Simulation summary

According to DFT-PBE, Cd2MgZn3O6 in Cm has a hole effective mass (harmonic mean over directions) of 0.416 m_e and a ΔE_mix vs. Cm CdZn2O3 and Cm CdMg2O3 of -1.373 meV/atom.
At the DFT-PBE level, ScZnInO4 in R3m shows a hole effective mass (harmonic mean over directions) of 2.049 m_e, a G_VRH of 51.84 GPa, a Hill-averaged Young's modulus of 138.6 GPa, a stiffness matrix element C11 of 230.4 GPa and a stiffness matrix element C12 of 139.4 GPa.
According to SCAN, Sc4Au4SnGe3 in P-43m has a hole effective mass (harmonic mean over directions) of 0.229 m_e and a ΔE_mix vs. F-43m ScAuSn and F-43m ScAuGe of 10.91 meV/atom.
According to PBE+D3, SnSSe in Pm has a hole effective mass (harmonic mean over directions) of 0.542 m_e.